orthorhombic gallium niobate in P2_12_12; PET-OMAD-S (machine-learned potential) (remark: without LO-TO splitting); highest phonon wavenumber at q = 0 (without LO–TO splitting): 804 1/cm
Cs2KCdF6 in C2/m; HSE (remark: without LO-TO splitting); highest phonon wavenumber at q = 0 (without LO–TO splitting): 404 1/cm
hexagonal aluminum in P6/mmm; r²SCAN (remark: without LO-TO splitting); highest phonon wavenumber at q = 0 (without LO–TO splitting): 339 1/cm
cubic intermetallic YIr4In in F-43m; GGA-PBEsol (remark: without LO-TO splitting); highest phonon wavenumber at q = 0 (without LO–TO splitting): 246 1/cm
monoclinic Ba2N2Br in C2/c; r²SCAN (remark: without LO-TO splitting); highest phonon wavenumber at q = 0 (without LO–TO splitting): 1288 1/cm
orthorhombic lead bromide; GGA-PBEsol (remark: without LO-TO splitting); highest phonon wavenumber at q = 0 (without LO–TO splitting): 145 1/cm
trigonal scandium aluminum nitride ScAl5N6 in P3m1; PET-OMAD-S (machine-learned potential) (remark: without LO-TO splitting); highest phonon wavenumber at q = 0 (without LO–TO splitting): 822 1/cm
trigonal VSeTe in P3m1; rVV10 (remark: without LO-TO splitting); highest phonon wavenumber at q = 0 (without LO–TO splitting): 273 1/cm